amorphous In₂O₃ (a-In₂O₃), In atom (with a share of the trapped electrons; neighbours O at 2.10, 2.16 and 2.19 Å; nearest metal In at 2.85 Å; 3.41 Å from the defect) at interstitial H (charge -1; as a hydroxyl; nearest metals In at 2.7 Å, In at 2.8 Å, In at 2.9 Å, In at 3.0 Å and In at 3.1 Å) / HSE06 ΔSCF on r2SCAN geometries (remark: not checked against measurements; a learned potential made the glass; it may ionize in a larger cell; metals trap two of the electrons, and in HSE06 such forms are almost never as stable as charge +1; without the cell's charged background, about 0.2 eV higher per unit of positive charge) / core-level In 3d binding-energy shift (relative to its element's mean in the defect-free film) -0.25 eV